* triclinic ScInSiGeO7 [P1, triclinic], under biaxial strain of +1.2% in the (001) plane: r²SCAN+D3(BJ)-ATM calculated band gap 3.96 eV
* orthorhombic AuCu9In2 [Cmmm, orthorhombic], pressure: 6 GPa: r2SCAN density of states within about 0.4 eV of the Fermi level 0.288 states/eV per atom
* tetragonal La2ScGaO6 [P4/mmm, tetragonal]: MACE-MPA-0 (machine-learned potential) (remark: without LO-TO splitting) top optical phonon 711 cm⁻¹
* trigonal Sn5SiGe6 [P3m1, trigonal], under biaxial strain of -3% in the (11-20) plane: SevenNet-0+D3(BJ) (machine-learned potential) volume 26.8 Å³ per atom